Computed values

| formula | system | functional | remark | infrared intensity I⊥ (per cell, field perpendicular to the surface plane) [km/mol] |
|---|---|---|---|---|
| low-cristobalite SiO2(101) (single-silanol coverage: 4.9 nm⁻²) | band of the umbrella of CH3 bonded to N (one mode per cell) at the reacting site before the step O-Hf(C5H5)(NMe2)(OH)* + H2O → O-Hf(C5H5)(OH)2* + HNMe2 (earlier: HfCp(NMe2)3 binds at O-H and loses NMe2 as HNMe2, then H2O replaces the grafted group's NMe2 with OH, releasing HNMe2), slab model with a cell area of 1.6 nm² | rev-vdW-DF2 | not checked against measurements | 0.0 |